DFT results

| Crystal | Symmetry | Functional | Magnetization M [μB per atom] |
|---|---|---|---|
| Mn6ZnGe | P-6m2 | r2SCAN | 2.8 |